Simulation summary

| crystal | system | theory | remark | result |
|---|---|---|---|---|
| interstitial hydrogen in amorphous indium gallium magnesium oxide (In:Ga:Mg = 1:1:1) | sample-averaged | DD-PBE0 + transition-state theory with r2SCAN prefactors | a learned potential made the glass; the activation energy is too high, to judge by measurements on In-Ga-Zn oxides | log10 of the defect diffusion coefficient in cm²/s at 100 °C, with the Fermi level at the CBM and trapping at charge -1 -27.3; log10 of the defect diffusion coefficient in cm²/s at 200 °C, with the Fermi level at the CBM and trapping at charge -1 -21.6; log10 of the defect diffusion coefficient in cm²/s at 300 °C, with the Fermi level at the CBM and trapping at charge -1 -17.9; log10 of the defect diffusion coefficient in cm²/s at 400 °C, with the Fermi level at the CBM and trapping at charge -1 -15.3 |
| H at an interstitial site in low-density amorphous InGaZnO4, ρ = 5.53 g cm⁻³ | 168-atom model no. 7 | DD-PBE0 + transition-state theory with r2SCAN prefactors | a learned potential made the glass; the activation energy is too high, to judge by measurements | base-10 logarithm of the defect diffusivity in cm²/s at 100 °C in the +1 charge state -16.9; base-10 logarithm of the defect diffusivity in cm²/s at 200 °C in the +1 charge state -13.5; base-10 logarithm of the defect diffusivity in cm²/s at 300 °C in the +1 charge state -11.3; base-10 logarithm of the defect diffusivity in cm²/s at 400 °C in the +1 charge state -9.8 |